Computed values

1. bare Cu(111) slab, reaction HfCp(NMe2)3 → C11H22HfN3* + H* (by C-H scission; HfCp(NMe2)3 = (cyclopentadienyl)tris(dimethylamido)hafnium) at a full inhibitor layer of thiophene (bound by thiophene → C4H3S* + ½ H2; 4.7 per nm²), 1.48 nm² periodic slab, gas held at 10 Pa: transition-state theory on r2SCAN+rVV10 (remark: not checked against measurements; with estimated vibrations) Arrhenius activation energy of the reaction from the adsorbed state at 250 °C 1.91 eV, lg(A/s⁻¹) for the forward reaction of the adsorbed reactant, T = 250 °C 12.7, log k (base 10, k in s⁻¹) for the surface reaction from the adsorbed state at 250 °C -5.6, base-10 logarithm of the reactive sticking coefficient, 250 °C -19.1